Computed values

When a single Pt adatom at a close-packed step of Ag(100) is calculated with transition-state theory on RPBE with r2SCAN+rVV10's prefactor (remark: the same calculation in r2SCAN+rVV10 missed its lab check on barriers; the adatom is metastable, as it's lower once it enters or rearranges the surface), the rate per path of hopping along the step's foot (25 °C) is 13000 s⁻¹, the rate per path of hopping along the step's foot (100 °C) is 600000 s⁻¹, the rate per path of hopping along the step's foot (250 °C) is 4.9e+07 s⁻¹ and the rate per path of hopping along the step's foot (400 °C) is 5.5e+08 s⁻¹.